Calculated properties

TiPd2Sb (space group P4/mmm) was studied in r2SCAN meta-GGA, where its phonon-limited resistivity at 300 K equals 28.0 μΩ cm. Within r2SCAN meta-GGA, AuGeP2 (space group I-42d) is found to have a phonon-limited resistivity at 300 K of 49.9 μΩ cm. Ta2GaC (space group R-3m) was studied in DFT (PBEsol), where its phonon-limited resistivity at 300 K equals 24.3 μΩ cm. Within DFT (PBEsol), IrMoGe (space group No. 216) (on the lattice of TiIrGe) is found to have a phonon-limited resistivity at 300 K of 29.8 μΩ cm. Mo$_{3}$W$_{2}$Nb$_{4}$ (space group No. 164) was studied in r2SCAN meta-GGA, where its phonon-limited resistivity at 300 K equals 5.1 μΩ cm. Ru$_{2}$GeGa (space group No. 123) was studied in DFT (PBEsol), where its phonon-limited resistivity at 300 K equals 12.4 μΩ cm. Zn$_{2}$V$_{3}$TaC$_{2}$ (space group No. 156) was studied in DFT (PBEsol) (remark: doubtful), where its phonon-limited resistivity at 300 K equals 95.6 μΩ cm. Within DFT (PBEsol), Cu$_{4}$Sc$_{3}$Si$_{2}$ (space group No. 189) is found to have a phonon-limited resistivity at 300 K of 21.7 μΩ cm. Within DFT (PBEsol), Zn$_{3}$Cu$_{2}$Rh (space group No. 123) is found to have a phonon-limited resistivity at 300 K of 7.3 μΩ cm. Within DFT (PBEsol), Ni$_{2}$TiB$_{2}$ (space group No. 139) is found to have a phonon-limited resistivity at 300 K of 14.6 μΩ cm. Within DFT (PBEsol), V$_{4}$B$_{2}$SnGe (space group No. 187) is found to have a phonon-limited resistivity at 300 K of 28.7 μΩ cm. TaScB$_{4}$ (space group No. 71) was studied in r2SCAN meta-GGA, where its phonon-limited resistivity at 300 K equals 7.0 μΩ cm.